Calculated properties

1. Zr4ZnO2 (P21/m, no. 11), neutral Zr(Zn) center, 28-atom cell, from the pure elements: SG4 (remark: doubtful: it includes the strain energy of another functional's geometry) E_f 2.08 eV
2. BeNi2Si (P4/mmm, no. 123), neutral V(Be) center, 32-atom cell, from the pure elements: HSE (remark: doubtful: it includes the strain energy of another functional's geometry) E_f 1.52 eV
3. CaLa4Te5 (I4/m, no. 87), neutral N(i) center, 30-atom cell, from the pure elements: SOGGA (remark: doubtful: it includes the strain energy of another functional's geometry) E_f -1.64 eV
4. InAl2BP4 (R3m), neutral P-on-Al antisite (site 1 of 2), 32-atom cell, from the pure elements: r2SCAN+D3(BJ)-ATM E_f 3.20 eV
5. TiTa6W5 (Immm), neutral Ti-on-Ta antisite (next to 1 Ti and 7 W), 24-atom cell, from the pure elements: HSE (remark: doubtful: it includes the strain energy of another functional's geometry) E_f 0.46 eV
6. VW2GeSi5 (I4mm, no. 107), neutral Si(Ge) center, 36-atom cell, from the pure elements: r²SCAN E_f -0.56 eV
7. ZrNbAlC (P-6m2, no. 187), neutral V(C) center, 32-atom cell, from the pure elements: HSE (remark: doubtful: it includes the strain energy of another functional's geometry) E_f 3.48 eV
8. LaPtPdAl2 (P4/nmm, no. 129), neutral Al(Pt) center, 30-atom cell, from the pure elements: HSE (remark: doubtful: it includes the strain energy of another functional's geometry) E_f 1.95 eV
9. RuRh6Pd (P4/mmm, no. 123), neutral V(Rh) center (next to 2 Pd, 8 Rh and 2 Ru), 32-atom cell, from the pure elements: LDA (remark: doubtful: it includes the strain energy of another functional's geometry) E_f 2.37 eV
10. Hf5Ga6 (Cmmm, no. 65), neutral V(Hf) center (site 1 of 3), 44-atom cell, Hf-rich: r²SCAN E_f 3.20 eV
11. Ca2Cu3Ga (P63/mmc, no. 194), neutral V(Ca) center, 36-atom cell, from the pure elements: HSE (remark: doubtful: it includes the strain energy of another functional's geometry) E_f 0.95 eV
12. La2Ir4Sn3Sb (P-4m2), neutral O interstitial, 30-atom cell, from the pure elements: GAM (remark: doubtful: it includes the strain energy of another functional's geometry) E_f -1.54 eV
13. Ca2Rh3As (R-3m), neutral As vacancy, 24-atom cell, from the pure elements: r²SCAN E_f 4.00 eV
14. Ga3AlP3Sb (Pmm2, no. 25), neutral Al(Sb) center, 32-atom cell, from the pure elements: GGA-PBEsol (remark: doubtful) E_f 1.08 eV
15. LaPt2AlSi (P4/nmm, no. 129), neutral Al(Pt) center (5-fold site), 40-atom cell, from the pure elements: rVV10 (remark: doubtful: it includes the strain energy of another functional's geometry) E_f 1.82 eV
16. AgI (P63mc), neutral I vacancy (site 1 of 2), 32-atom cell, I-rich: r2SCAN+D3(BJ)-ATM (remark: doubtful: it includes the strain energy of another functional's geometry) E_f 3.02 eV
17. Mg3Hf3Zr (P63/m), neutral Hf interstitial, 28-atom cell, from the pure elements: GGA-PBEsol E_f 2.51 eV
18. Mn2Pd9Ag (P4/mmm, no. 123), neutral V(Mn) center, 48-atom cell, from the pure elements: GGA-PBEsol E_f 2.14 eV
19. half-Heusler NbCoGe, neutral V(Nb) center, 48-atom cell, from the pure elements: r²SCAN E_f 4.63 eV
20. Hf2ZrGeO8 (I-42m, no. 121), neutral Hf(i) center, 24-atom cell, from the pure elements: LDA (remark: doubtful: it includes the strain energy of another functional's geometry) E_f 2.13 eV
21. Cs2CdS2 (Ibam, no. 72), neutral V(Cd) center, 50-atom cell, from the pure elements: HSE (remark: doubtful: it includes the strain energy of another functional's geometry) E_f 4.29 eV
22. Ti4Pt4GeSi3 (R3m, no. 160), neutral V(Ti) center (site 1 of 4), 36-atom cell, from the pure elements: MACE-MPA-0 (machine-learned potential) E_f 2.89 eV
23. Ca5In (P4/mmm), neutral Ca vacancy (site 2 of 3), 24-atom cell, Ca-rich: PET-OMAD-S (machine-learned potential) E_f 1.39 eV
24. Li2HfF6 (lithium hexafluorohafnate) (P-31m, no. 162), neutral N(i) center, 27-atom cell, from the pure elements: SevenNet-0+D3(BJ) (machine-learned potential) E_f 6.23 eV
25. Sr2Ir3PtGa4 (P-4m2, no. 115), neutral Pt(Ga) center (site 1 of 3), 30-atom cell, from the pure elements: PET-MAD-S 1.6 (machine-learned potential) E_f 0.90 eV
26. Zr2Ta2WC5 (C2/m, no. 12), neutral H(i) center, 30-atom cell, from the pure elements: vdW-DF3-opt1 (remark: doubtful: it includes the strain energy of another functional's geometry) E_f 1.42 eV
27. PdAu (Pmma, no. 51), neutral Pd(Au) center, 32-atom cell, Au-rich: HSE (remark: doubtful: it includes the strain energy of another functional's geometry) E_f 0.58 eV
28. KMnCl3 (potassium manganese trichloride) (I4/mcm, no. 140), neutral V(Cl) center (2-fold site), 30-atom cell, from the pure elements: LDA (remark: doubtful: it includes the strain energy of another functional's geometry) E_f 4.22 eV
29. In4AlP3As2 (Imm2, no. 44), neutral V(P) center (next to 2 Al and 2 In), 30-atom cell, from the pure elements: r²SCAN E_f 3.54 eV
30. GaAl3PAs3 (P3m1), neutral Ga vacancy, 32-atom cell, from the pure elements: r²SCAN (remark: doubtful) E_f 3.81 eV
31. Zr2NiAl8 (P4/mmm, no. 123), neutral V(Al) center (site 3 of 3), 44-atom cell, from the pure elements: optB88-vdW (remark: doubtful: it includes the strain energy of another functional's geometry) E_f 1.09 eV
32. ScNbB3 (Cmcm), neutral Nb vacancy, 50-atom cell, from the pure elements: r2SCAN+SOC (remark: doubtful: it includes the strain energy of another functional's geometry) E_f 5.27 eV